According to r2SCAN+rVV10, La6NbO12 (lanthanum niobium oxide) (R-3) has an atomic volume of 16 Å³/atom.